mBEEF gives a S-on-O substitution (site 1 of 3) in USeO5 (space group P2_1/m) (1 of 20 replaced) (remark: doubtful: it includes the strain energy of another functional's geometry) a ΔE_sub of 2.7 eV.
DFT-HSE06 predicts that Li substituting for Pd (site 1 of 4) in Pd9Au2Zn (space group P4/mmm) (1 in 18) (remark: doubtful: it includes the strain energy of another functional's geometry) has a ΔE_sub of -1.1 eV.
PET-MAD-S 1.6 (machine-learned potential) gives a Ge-on-Ti substitution (next to 10 Pd and 4 Ti) in Ti3Pd5 (space group P4/mmm) (1 of 12 replaced) a ΔE_sub of 0.9 eV.
DFT-PBEsol predicts that Cu substituting for Mg in CaMgS2O8 (space group P-3m1) (1 in 6) has a ΔE_sub of 6.2 eV.
DFT-HSE06 gives substitutional Cu in tellurium (space group P3_121) (1 of 27 replaced) (remark: doubtful: it includes the strain energy of another functional's geometry) a ΔE_sub of 1.0 eV.
DFT (LDA) gives a Cd-on-In substitution (6-fold site) in indium(II) selenide (space group Pmmn) (1 of 12 replaced) a ΔE_sub of 0.2 eV.
DFT-r2SCAN predicts that I substituting for Se in Cd5Se2Te3 (space group Cm) (1 in 6) has a ΔE_sub of 1.2 eV.
DFT-PBEsol gives a Eu-on-Y substitution (site 2 of 4) in Ba3Y4O9 (space group R3) (1 of 8 replaced) a ΔE_sub of 1.8 eV.
DFT-PBEsol predicts that Mn substituting for Ti in TiRuPtAl (space group P4mm) (1 in 8) has a ΔE_sub of 1.1 eV.
DFT-PBEsol gives a Sn-on-In substitution (site 1 of 4) in RhIn5 (space group Pmma) (1 of 20 replaced) a ΔE_sub of 0.0 eV.
MACE-MPA-0 (machine-learned potential) gives a Sb-on-Cu substitution in Ag2CuSiS4 (space group I-4) (1 of 4 replaced) a ΔE_sub of 0.0 eV.
DFT-PBEsol predicts that Mo substituting for Zr (site 3 of 3) in HfZr5N5 (space group P-1) (1 in 15) has a ΔE_sub of 2.5 eV.
DFT (LDA) gives a Si-on-Se substitution in wurtzite magnesium selenide (space group P6_3mc) (1 of 36 replaced) (remark: doubtful: it includes the strain energy of another functional's geometry) a ΔE_sub of 5.4 eV.
DFT-HSE06 predicts that Sb substituting for Si in Ag2CdSiS4 (space group Pmn21) (1 in 4) has a ΔE_sub of 2.8 eV.
r2SCAN+D3(BJ) gives Hg substituting for Zn in ZnC2O4 (space group P21/c) (1 in 6) a ΔE_sub of 3.0 eV.
r2SCAN+rVV10 predicts that a Li-on-Ir substitution in IrPd7 (space group Fm-3m) (1 of 4 replaced) has a ΔE_sub of -0.9 eV.
r2SCAN+D3(BJ)+SOC gives a Cd-on-Al substitution in chalcopyrite silver aluminium telluride (1 of 8 replaced) (remark: doubtful: it includes the strain energy of another functional's geometry) a ΔE_sub of 0.9 eV.
DFT-HSE06 predicts that a La-on-Sc substitution (site 1 of 2) in Sc3Te4 (space group Cmmm) (1 of 12 replaced) has a ΔE_sub of -0.2 eV.
DFT-r2SCAN predicts that an As-on-Se substitution (next to 3 Cd and 1 Zn) in Cd2ZnSe3 (space group P31m) (1 of 18 replaced) has a ΔE_sub of 2.2 eV.
DFT-PBEsol gives an In-on-Ge substitution (next to 1 Ge and 3 Sn) in Sn5Ge5Si2 (space group Pm) (1 of 10 replaced) a ΔE_sub of 0.5 eV.
DFT-PBEsol predicts that a Sr-on-La substitution in LaPdSi (space group P2_13) (1 of 8 replaced) has a ΔE_sub of 0.5 eV.
DFT (LDA) predicts that Hf substituting for Ga in rock-salt GaN (space group Fm-3m) (1 in 27) (remark: doubtful: it includes the strain energy of another functional's geometry) has a ΔE_sub of -3.2 eV.
PET-OMat-S (machine-learned potential) gives Ga substituting for Si in Pt5AgSi (space group P4/mmm) (1 in 4) a ΔE_sub of 1.2 eV.
r2SCAN+rVV10 predicts that a Sn-on-Si substitution in Ge11Si (space group C2) (1 of 4 replaced) has a ΔE_sub of 0.2 eV.